First-principles data

When V_O with added H near the a-SiO₂/a-InGaZnO₄ interface (model 2) (distance from interface 2 into the amorphous InGaZnO₄: 3.4 Å) is calculated with DFT-HSE06 (remark: one site in one model; includes a wider rearrangement of the stack; a lower structure may be missing; the passivant doesn't stay bonded at the defect; binding against interstitial H probably comes from the glass's unlike sites, not an attraction; its depth differs with its charge; not checked against measurements), the binding energy (positive if bound) relative to interstitial H 5.0 Å into the amorphous InGaZnO4 (Fermi level at mid-gap of amorphous InGaZnO4) is 0.36 eV.